Calculated properties

Compound  Space group  Case  observed  Method  Remark  Result
Co8 Pd1  I4/mmm  -  -  HSEsol  doubtful: the cells may be in different spin or electronic states, so their differences needn't come from the stated change  DOS within ~0.2 eV of EF 0.423 states/eV per atom; spin polarization around the Fermi energy -51.95 %; maximum local spin moment 2.060 Bohr magnetons
TaPd  P4/nmm  +1.6% uniaxial strain along [100], other dimensions held  -  r²SCAN  -  DOS within ~0.2 eV of EF 0.514 states/eV per atom; mean Fermi velocity ⟨vF⟩ 4.702 10⁵ m/s; strain energy per atom 3.591 meV/atom; uniaxial stress σ (positive in tension) 4.348 GPa
Hf2TiN  Immm  -  -  LDA  -  DOS within ~0.2 eV of EF 0.649 states/eV per atom; mean Fermi velocity ⟨vF⟩ 3.216 10⁵ m/s
B2 MnZn  Pm-3m  -  Mn0.50Zn0.50 (alloy, β1, CsCl type, Pm-3m): ordered moment = 3.4 μB (for Mn, canted, total Mn moment, neutron diffraction)  r²SCAN  -  DOS within ~0.2 eV of EF 0.478 states/eV per atom; mean Fermi velocity ⟨vF⟩ 6.484 10⁵ m/s; spin polarization around the Fermi energy -41.21 %; maximum local spin moment 3.953 Bohr magnetons
Fe3 V1  Pm-3m  uniaxially strained by -0.5% along [111]  -  r2SCAN-L  doubtful  DOS within ~0.2 eV of EF 1.007 states/eV per atom; mean Fermi velocity ⟨vF⟩ 2.300 10⁵ m/s; spin polarization around the Fermi energy -83.08 %; maximum local spin moment 2.146 Bohr magnetons; strain energy per atom -0.514 meV/atom; uniaxial stress σ (positive in tension) 1.302 GPa
Nb2CrMn  Fm-3m  -  -  vdW-DF-C09  -  DOS within ~0.2 eV of EF 0.795 states/eV per atom
Ag1 Mg1 Zr1  P4/nmm  -  -  HSE06  -  DOS within ~0.2 eV of EF 0.280 states/eV per atom
Ba3Ca  Pmm2  -  -  HSE06  -  DOS within ~0.2 eV of EF 1.096 states/eV per atom
Ag3 Al4 Ni1  P4/mmm  -  -  optB86b-vdW+SOC  -  DOS within ~0.2 eV of EF 0.328 states/eV per atom
Al2 Au1 Pt2 Ru1  P-4m2  using the RuPt2CuAl2 cell parameters  -  optB86b-vdW  -  DOS within ~0.2 eV of EF 0.642 states/eV per atom
Ga1 Re5  Cmmm  -  -  LDA  -  DOS within ~0.2 eV of EF 0.958 states/eV per atom
Al1 Cu1  P6/mmm  uniaxially strained by -2.4% along [1-100]  -  TM  -  DOS within ~0.2 eV of EF 0.302 states/eV per atom; strain energy per atom 3.674 meV/atom; uniaxial stress σ (positive in tension) -3.369 GPa
MnRh  Pm-3m  +2.4% biaxial strain in the (110) plane  unstrained MnRh (tetragonal CuAu (L1_0) type, P4/mmm): ordered moment = 2.3 μB (for Mn, 77 K, neutron diffraction)  HSEsol  -  DOS within ~0.2 eV of EF 0.592 states/eV per atom; spin polarization around the Fermi energy 29.15 %; maximum local spin moment 4.237 Bohr magnetons; strain energy per atom 9.585 meV/atom; average in-plane stress (tensile positive) 4.896 GPa
Au1 Mg1 Se4 Zn2  I-42m  +1.2% (001) biaxial strain  -  r²SCAN  -  DOS within ~0.2 eV of EF 0.642 states/eV per atom; strain energy per atom 1.178 meV/atom; average in-plane stress (tensile positive) 0.561 GPa
Si4C3Ge  P-43m  +3% biaxial strain in the (001) plane, other dimensions held  -  LDA  doubtful: the k-mesh, or the interpolation on it, may be too coarse  DOS within ~0.2 eV of EF 0.129 states/eV per atom
Ag3ZnIn2  P4/mmm  on the lattice of Mg3ZnIn2  -  LDA  -  DOS within ~0.2 eV of EF 0.331 states/eV per atom
La1 Si3  Pmmn  -  -  vdW-DF-C09  -  DOS within ~0.2 eV of EF 0.474 states/eV per atom
Mg1 Pt2 Sr1 Ti1  I-4m2  -  -  HSE12s  -  DOS within ~0.2 eV of EF 0.592 states/eV per atom
Cu1 Mo2 Ni1  Pmm2  -  -  HSE06  -  DOS within ~0.2 eV of EF 0.455 states/eV per atom; mean Fermi velocity ⟨vF⟩ 4.582 10⁵ m/s
Ta1 W1  P21/m  -  -  TM  -  DOS within ~0.2 eV of EF 0.800 states/eV per atom; mean Fermi velocity ⟨vF⟩ 5.245 10⁵ m/s
Ni1 Si4 Ti1  P4/mmm  (100) plane strained biaxially by +1.6%, remaining dimensions unchanged  -  WC  -  DOS within ~0.2 eV of EF 0.377 states/eV per atom
CrRh  Pmma  -  -  LDA  -  DOS within ~0.2 eV of EF 0.968 states/eV per atom; mean Fermi velocity ⟨vF⟩ 3.619 10⁵ m/s
IrIn2  C2/m  +4.5% biaxial strain in the (001) plane  -  HISS  -  DOS within ~0.2 eV of EF 0.345 states/eV per atom; strain energy per atom 32.82 meV/atom; average in-plane stress (tensile positive) 5.021 GPa
Au1 Cu1 Mg1 Zn1  F-43m  -  -  HSE06  -  DOS within ~0.2 eV of EF 0.224 states/eV per atom; mean Fermi velocity ⟨vF⟩ 14.69 10⁵ m/s
L12 Ag3In  -  -  -  WC  -  DOS within ~0.2 eV of EF 0.296 states/eV per atom; mean Fermi velocity ⟨vF⟩ 12.21 10⁵ m/s
N1 Zr1  R3m  -  -  HSE06  -  DOS within ~0.2 eV of EF 0.067 states/eV per atom
Ag1 Al1  Pnma  -  -  HSE06  -  DOS within ~0.2 eV of EF 0.165 states/eV per atom
Al1 Cd1 Ga1 Sc1  Pmmm  -  -  r²SCAN  -  DOS within ~0.2 eV of EF 0.301 states/eV per atom; mean Fermi velocity ⟨vF⟩ 8.096 10⁵ m/s
Nb1 Pt1 Rh1 Ru1  Pmmm  -  -  LDA (VWN)  -  DOS within ~0.2 eV of EF 0.563 states/eV per atom; mean Fermi velocity ⟨vF⟩ 5.073 10⁵ m/s
Mo3S2Se4  P-3m1  -  -  r²SCAN  -  DOS within ~0.2 eV of EF 0.414 states/eV per atom
Ag3 Zr2  P4/nmm  -  -  MS-PBEl  -  DOS within ~0.2 eV of EF 0.599 states/eV per atom
Au3 In1 Sc4  R-3m  at a pressure of 3 GPa  -  LDA  -  DOS within ~0.2 eV of EF 0.831 states/eV per atom